Calculated properties

clean (0001) surface of ruthenium, surface Ru atom (bonded to 9 Ru, and to Si of the adsorbate; level with the adsorbate-free surface's top heavy atom) beside reacted SiMe2Cl2 (split into C2H6ClSi (on Ru) and Cl (on Ru)), adsorption density 0.99 nm⁻² | RPBE ΔSCF on r2SCAN+rVV10 geometries (remark: its lab check passed, but had no case like this; other products may be lower) | Ru 3d5/2 XPS peak position on a Fermi-referenced binding-energy scale calibrated with one measured line: 279.62 eV | Ru 3d5/2 core-level shift with respect to the substrate line: -0.37 eV
bare RuAl(110) surface, surface Ru atom (bonded to 6 Al and 4 Ru, and to Cl of the adsorbate; 0.1 Å above the adsorbate-free surface's top heavy atom; one of 2 alike) beside adsorbed atomic Cl, adsorption density 1.00 nm⁻² | RPBE ΔSCF on r2SCAN+rVV10 geometries (remark: its lab check passed, but had no case like this; its calibration, in a metal, may not carry over) | Ru 3d5/2 XPS peak position on a Fermi-referenced binding-energy scale calibrated with one measured line: 278.69 eV